DFT results

1. cubic Br₆CsRuTl (space group F4̄3m): TM (remark: doubtful: it includes the strain energy of another functional's geometry) E_form -0.99 eV atom⁻¹